crystal, symmetry, case, method, remark, Fermi contact term of the ¹¹⁹Sn hyperfine interaction [MHz], anisotropic part (A∥ − a)/2 of the ¹¹⁹Sn hyperfine interaction [MHz]
rutile SnO2, P42/mnm, "Zn on Sn's site next to interstitial H, charge 0, spin 1/2, about C1 symmetry, nucleus: Sn with 6 O at 2.01 to 2.07 Å, 4.72 Å from the atom with the most spin", r²SCAN on HSE06 geometries, the isotropic part lacks core polarization, 19.2, 0.38